Calculated properties

[r2SCAN+rVV10] amorphous Ta2O5, reaction Ta-O + H2 → Ta-H + H-O of one molecule with one Ta-O bond, at one 1.92 Å bond picked for a low transition state, with the attacked Ta bonded to 5 O, and the leaving O to 2 Ta at an angle of 132° to the bond, with the molecule beside it, before it reacts (remark: a learned potential made the glass): separation between the Ta under attack and the departing O = 1.93 Å, internuclear distance r between the target tantalum and the molecule's hydrogen atom that attacks it = 2.11 Å, H(attacking)–H(transferred) distance = 0.76 Å, O(leaving)–H(transferred) distance = 2.63 Å